First-principles data

formula	symmetry	method	result
Mo2ScNaO8	P-3m1	DFT (r2SCAN)	minimum Mo–O interatomic distance 1.71 Å; minimum Sc–O interatomic distance 2.09 Å; minimum Na–O interatomic distance 2.53 Å
Zr2Zn15Al2	R-3m	DFT (r2SCAN)	shortest Zn–Zn bond length 2.46 Å; shortest Al–Al bond length 2.63 Å; minimum Zr–Al interatomic distance 3.00 Å
Ni2Y2Se	R-3m	DFT (r2SCAN)	shortest Ni–Ni bond length 2.28 Å; minimum Y–Ni interatomic distance 2.90 Å; minimum Y–Se interatomic distance 2.97 Å
Pd12La4P	I4mm	DFT (r2SCAN)	minimum Pd–P interatomic distance 2.38 Å; shortest Pd–Pd bond length 2.81 Å; minimum La–Pd interatomic distance 3.01 Å